Task: estimate the r²SCAN molecular dynamics result for one impact of a neutral 5 eV O atom on rearranged a-Si3N4 slab with NH2 and NH species (normal incidence, impact line 1.12 Å from a N atom 4.2 Å below the top and 0.41 Å from a Si atom 5.2 Å below the top, slab at 0 K) (remark: the total energy wasn't well conserved; one trajectory, not a mean; a learned potential made the glass).
Answer: greatest recoil energy of any of the slab's Si atoms 0.98 eV, greatest recoil energy of any of the slab's N atoms 1.49 eV and greatest recoil energy of any of the slab's H atoms 0.06 eV